hexagonal ScAuGe (#186), biaxial ε_∥ = +1%, (11-20) plane | DFT-r2SCAN | (11-20) out-of-plane strain: -0.891 %
wurtzite CdS (P63mc), +2.4% biaxial strain in the (11-20) plane | DFT-PBEsol | (11-20) out-of-plane strain: -2.577 %
SiGe (P-3m1), +1.6% biaxial strain in the (11-20) plane | DFT-PBE | (11-20) out-of-plane strain: -0.629 %
hexagonal HfMoN2 (#187), biaxial ε_∥ = +1.5%, (11-20) plane | DFT-PBEsol | (11-20) out-of-plane strain: -1.310 %
delta-AuSn, biaxial ε_∥ = -4.5%, (11-20) plane | DFT-PBEsol | (11-20) out-of-plane strain: 5.886 %
trigonal ordered In0.5Al0.5P (#156), biaxial ε_∥ = +2%, (11-20) plane | DFT-PBEsol | (11-20) out-of-plane strain: -1.328 %
trigonal TiNbVN3 (#156), biaxial ε_∥ = +0.8%, (11-20) plane | DFT-PBE | (11-20) out-of-plane strain: -0.411 %
hexagonal Ti (titanium) (#191), biaxial ε_∥ = +1.6%, (11-20) plane | DFT (LDA) | (11-20) out-of-plane strain: -1.232 %
6H-SiC (P63mc), -1.2% biaxial strain in the (11-20) plane | DFT-PBEsol | (11-20) out-of-plane strain: 0.461 %
A-type Y2O3 (P-3m1), +2% biaxial strain in the (11-20) plane | DFT-PBEsol | (11-20) out-of-plane strain: -1.839 %
wurtzite lithium fluoride, biaxial ε_∥ = -1%, (11-20) plane | DFT-PBEsol | (11-20) out-of-plane strain: 1.129 %
trigonal ZrTiVN3 (#156), biaxial ε_∥ = -3%, (11-20) plane | DFT-PBEsol | (11-20) out-of-plane strain: 2.538 %